Computed values

formula & symmetry & system & method & remark & tensile σ_ideal (first true-stress peak) [GPa] \\
\hline
GaAs & F4̄3m, #216 & under uniaxial tension along [100], all other stress components relaxed & RPBE & the same calculation in r2SCAN missed its lab check & 15.7 \\